non-crystalline InGaZnO4 formed by cooling at 3 kelvin per picosecond, O atom (bonded to 1 In and 2 Ga; 2.93 Å from the defect) at interstitial H (charge -1; as H on metal; nearest metals Zn at 1.7 Å, Zn at 1.9 Å, In at 2.2 Å, Ga at 2.7 Å and Ga at 3.1 Å) / r²SCAN (remark: such values missed their lab check; a learned potential made the glass; usually not the lowest form at this charge; includes a lasting rearrangement of the glass) / ¹⁷O NMR quadrupolar coupling parameter C_Q 5.77 MHz / quadrupole asymmetry parameter η 0.43